Calculated properties

Task: estimate the ωB97M-V//r2SCAN+rVV10 result for SiMe2Cl2 adsorbed on bare monoclinic HfO2(-111) (non-dissociative adsorption, θ = 0.76 nm⁻²) (remark: not checked against measurements; at best metastable, as a reacted form is lower in r2SCAN+rVV10).
Answer: E$_{slab}$+ads − E$_{slab}$ − E$_{ads}$,free -0.97 eV

Q: What does r2SCAN+rVV10//rev-vdW-DF2 give for atomic I adsorbed on Al/Cu-terminated θ-CuAl2(101) (remark: the same calculation in rev-vdW-DF2 missed its lab check)?
A: The chemisorption or physisorption energy (negative if bound) is -3.02 eV and the formation energy relative to HI(g) and H$_2$(g) is -1.92 eV.

Q: What does optB88-vdW//rev-vdW-DF2 give for CH$_3$ on Rh(211) precovered with C5HF6O2 (hfac) at 1.7 per nm² (1.78 nm² cell, hfac: hexafluoroacetylacetonate) (remark: the same calculation in rev-vdW-DF2 missed its lab check on clean surfaces; the layer has a lower arrangement that the search missed; the search may have missed a lower arrangement of the layer)?
A: The chemisorption or physisorption energy (negative if bound) is -2.42 eV.

Task: estimate the RPBE//rev-vdW-DF2 result for MoO$_2$I$_2$ on CO-precovered Mo(110) (10.7 CO/nm²) (A = 1.12 nm²) (remark: the same calculation in rev-vdW-DF2 missed its lab check on clean surfaces; the layer rearranges into a higher form than its reference, and a lower one may exist).
Answer: chemisorption or physisorption energy (negative if bound) 2.09 eV

Task: estimate the RPBE-D3//r2SCAN+rVV10 result for adsorbed AsH$_3$ on rutile TiO$_2$(110) after fluorination to 5.2 terminal plus 5.2 bridging F per nm² (non-dissociative adsorption, θ = 0.87 nm⁻²) (remark: not checked against measurements; depends on the slab's thickness; the surface is metastable, as it has a lower form).
Answer: E$_{slab}$+ads − E$_{slab}$ − E$_{ads}$,free -0.22 eV

Q: What does RPBE//rev-vdW-DF2 give for NiCp(NO) adsorbed on Ni/Si-terminated NiSi(111) precovered with 7.8 Ni per nm² (A = 1.16 nm²) (remark: the same calculation in rev-vdW-DF2 missed its lab check on clean surfaces)?
A: The chemisorption or physisorption energy (negative if bound) is -1.50 eV.

Q: What does ωB97M-V//r2SCAN+rVV10 give for XeF$_2$ adsorbed on NH$_2$/NH$_3$-terminated GaN(0001), 3 NH$_2$ and 1 NH$_3$ per 4 top Ga atoms (non-dissociative adsorption, θ = 0.95 nm⁻²) (remark: not checked against measurements; the slab has an unscreened polarization field; at best metastable, as a reacted form is lower in r2SCAN+rVV10)?
A: The E$_{slab}$+ads − E$_{slab}$ − E$_{ads}$,free is -0.34 eV.

Task: estimate the rev-vdW-DF2//r2SCAN+rVV10 result for O$_2$ adsorbed on hydroxylated α-Al$_2$O$_3$(0001), with 5.1 terminal OH and 5.1 bridging OH per nm² (non-dissociative adsorption, θ = 0.73 nm⁻²) (remark: not checked against measurements).
Answer: E$_{slab}$+ads − E$_{slab}$ − E$_{ads}$,free -0.07 eV

Task: estimate the optB88-vdW//rev-vdW-DF2 result for C2H2 adsorbed on Al-terminated NiAl(100) (remark: the same calculation in rev-vdW-DF2 missed its lab check).
Answer: chemisorption or physisorption energy (negative if bound) -3.15 eV and formation energy relative to CH$_4$(g) and H$_2$(g) 1.28 eV

Task: estimate the ωB97M-V//r2SCAN+rVV10 result for Ge(100)-(2×1) with one OH and one H on each dimer (OH all on the same side of the row) and adsorbed C$_2$H$_4$ (non-dissociative adsorption, θ = 0.78 nm⁻²) (remark: not checked against measurements; at best metastable, as a reacted form is lower in r2SCAN+rVV10).
Answer: E$_{slab}$+ads − E$_{slab}$ − E$_{ads}$,free -0.30 eV

Task: estimate the r2SCAN+rVV10 result for pyridine adsorbed on bare IrO2(110) (coverage 0.83 per nm², intact) (remark: this method missed its lab check; the thin slab distorts).
Answer: E$_{slab}$+ads − E$_{slab}$ − E$_{ads}$,free -2.90 eV

Task: estimate the rev-vdW-DF2 result for SiHCl3 adsorbed on θ-TaN(0001), with a full layer of NH in the places of the next N (coverage 1.12 per nm², intact) (remark: not checked against measurements; an idealized termination).
Answer: E$_{slab}$+ads − E$_{slab}$ − E$_{ads}$,free -0.34 eV

Task: estimate the RPBE//rev-vdW-DF2 result for HI/TaSi$_2$(10-12) (Si-terminated, Si precoverage 7.9 nm⁻²) (A = 1.53 nm²) (remark: the same calculation in rev-vdW-DF2 missed its lab check on clean surfaces).
Answer: chemisorption or physisorption energy (negative if bound) 0.12 eV and E$_{ads}$ − E$_{ads}$(clean surface), positive if weaker 0.08 eV

Task: estimate the r2SCAN+rVV10//rev-vdW-DF2 result for SiH$_2$I$_2$ adsorbate on the Si-terminated (011) surface of PtSi (axis setting b < a < c) precovered with 10.1 F atoms per nm² (A = 1.58 nm²) (remark: the same calculation in rev-vdW-DF2 missed its lab check on clean surfaces; the surface itself rearranges; the layer rearranges into a lower form than its reference; an adsorbed state may be short-lived; it may split as it lands; the layer has a lower arrangement that the search missed; may include a further rebuilding of the surface).
Answer: chemisorption or physisorption energy (negative if bound) -0.47 eV

Task: estimate the rev-vdW-DF2//r2SCAN+rVV10 result for OH adsorbed on α-quartz SiO$_2$(10-10) with 7.6 vicinal silanol groups per square nanometre (non-dissociative adsorption, θ = 0.76 nm⁻²) (remark: the same calculation in r2SCAN+rVV10 missed its lab check).
Answer: E$_{slab}$+ads − E$_{slab}$ − E$_{ads}$,free -0.60 eV

Task: estimate the optB88-vdW//rev-vdW-DF2 result for SiCl$_4$/Si-terminated Mo$_3$Si(110) with an Mo precoverage of 17.7 nm⁻² (A = 1.35 nm²) (remark: the same calculation in rev-vdW-DF2 missed its lab check on clean surfaces; an adsorbed state may be short-lived; it may split as it lands).
Answer: chemisorption or physisorption energy (negative if bound) -0.85 eV

Task: estimate the rev-vdW-DF2 result for SiH$_4$/Si-terminated NiSi$_2$(111) with an Cl precoverage of 9.5 nm⁻² (A = 1.15 nm²) (remark: this method missed its lab check on clean surfaces; the surface itself rearranges).
Answer: chemisorption or physisorption energy (negative if bound) -0.18 eV and E$_{ads}$ − E$_{ads}$(clean surface), positive if weaker 0.02 eV

Q: What does r2SCAN+rVV10//rev-vdW-DF2 give for O2 adsorbed on Ru(0001) precovered with 1.3 hfac per nm² (1.59 nm² cell, hfac: hexafluoroacetylacetonate) (remark: the same calculation in rev-vdW-DF2 missed its lab check on clean surfaces; an adsorbed state may be short-lived; it may split as it lands)?
A: The chemisorption or physisorption energy (negative if bound) is -2.18 eV.

Q: What does RPBE-D3//r2SCAN+rVV10 give for MoF6 adsorbed on fluorinated bixbyite In2O3(111), with 3.4 bridging F per nm² (coverage 0.56 per nm², intact) (remark: not checked against measurements; at best metastable, as a reacted form is lower in r2SCAN+rVV10; a bond of the surface opens)?
A: The E$_{slab}$+ads − E$_{slab}$ − E$_{ads}$,free is -0.52 eV.

Q: What does RPBE//rev-vdW-DF2 give for RuH2(PF3)4 adsorbed on Al-terminated RuAl(100) precovered with 13.6 H per nm² (1.61 nm² cell) (remark: the same calculation in rev-vdW-DF2 missed its lab check on clean surfaces; an adsorbed state may be short-lived; it may split as it lands)?
A: The chemisorption or physisorption energy (negative if bound) is 0.01 eV.

Task: estimate the RPBE-D3//r2SCAN+rVV10 result for W(NtBu)2(NMe2)2 adsorbed on Si(111), with one Cl on each top Si atom (coverage 0.65 per nm², intact) (remark: not checked against measurements; the gap nearly closes, so it's sensitive to the cell and method).
Answer: E$_{slab}$+ads − E$_{slab}$ − E$_{ads}$,free -0.61 eV

Task: estimate the HSE06-D3//r2SCAN+rVV10 result for HfCp(NMe2)3 adsorbed on bare In0.5Ga0.5As(110) (coverage 0.51 per nm², intact) (remark: the same calculation in r2SCAN+rVV10 missed its lab check; the alloy is an ordered stand-in).
Answer: E$_{slab}$+ads − E$_{slab}$ − E$_{ads}$,free -1.69 eV

Q: What does r2SCAN+rVV10//rev-vdW-DF2 give for WF$_6$ adsorbed on the silicon-terminated (112) face of tetragonal WSi$_2$ already covered with 14.5 fluorine atoms per square nanometer (A = 1.24 nm²) (remark: the same calculation in rev-vdW-DF2 missed its lab check on clean surfaces; the surface itself rearranges; the layer rearranges into a lower form than its reference; may include a further rebuilding of the surface)?
A: The chemisorption or physisorption energy (negative if bound) is -0.48 eV.

Q: What does r2SCAN+rVV10 give for (EtCp)2Ru adsorbed on clean W(110) (non-dissociative adsorption, θ = 0.88 nm⁻²) (remark: this method missed its lab check; partly dissociated, with a bond stretched by over 18%)?
A: The E$_{slab}$+ads − E$_{slab}$ − E$_{ads}$,free is -4.47 eV.